First-principles data

| crystal | symmetry | system | theory | remark | result |
|---|---|---|---|---|---|
| Mg2Pd2Ga3 | C2/m | (001)-oriented surface, d_slab = 6.2 Å | r²SCAN | - | work function 4.26 eV |
| Ba2BiNbO6 | I4/m | Ti_Nb center, 1 in every 4 substituted | r²SCAN | - | substitution energy 0.76 eV |
| AgInSn2 | P4/mmm | - | r²SCAN | - | density of states within about 0.4 eV of the Fermi level 0.391 states/eV per atom |
| ordered PtS0.2Se0.8Te | P3m1 | neutral Cu_i center, calculated in a cell of 45 atoms | r2SCAN+rVV10 | - | largest shift of a host atom 0.172 Å |
| BaNiSiGe | Pm | - | HSE | - | volume 20.9 Å³/atom |
| Zr3ZnIn2 | P4/mmm | - | DFT-LDA | - | density of states within about 0.4 eV of the Fermi level 0.806 states/eV per atom |
| ZrCuGe | I4/mmm | - | DFT-LDA | - | density of states within about 0.4 eV of the Fermi level 0.364 states/eV per atom |
| NbNi2 | I4/mmm | (001) surface, 3.9 Å film | r2SCAN+rVV10 | - | work function 4.97 eV |
| AuAg6In2 | C2/m | neutral Ag_In center, vs. pure elements, 36 atoms/cell | r2SCAN+SOC | doubtful: it includes the strain energy of another functional's geometry | defect formation energy 0.27 eV |
| CdGeN2 | I-42d | Zn substituting for Cd, 1 in 10 | HSE | doubtful: it includes the strain energy of another functional's geometry | substitution energy -0.73 eV |
| Ta2Si | Pnma | (100)-oriented surface, d_slab = 6.7 Å | HSE12s | - | density of states within about 0.2 eV of the Fermi level 0.538 states/eV per atom |
| RuPtNi2Si8 | P-1 | neutral Va_Ni center, calculated in a cell of 36 atoms | HSE12s | - | density of states within about 0.4 eV of the Fermi level 0.214 states/eV per atom |
| Sc6ZrS8 | Fm-3m | - | r²SCAN | - | lattice constant a 10.37 Å |
| TiNbNi | Ima2 | (010)-oriented surface, d_slab = 12.1 Å | GGA-PBEsol | - | work function 3.66 eV |
| PuOsB4 | Cmmm | neutral B_i center, vs. pure elements, 24 atoms/cell | MACE-MPA-0 (machine-learned potential) | not the ground state | defect formation energy 2.65 eV |
| RuIr2Co | - | (100)-oriented slab, film thickness ca. 8 Å, Miller indices {110} referred to the underlying tetragonal lattice | HSE | - | calculated band gap 0.00 eV |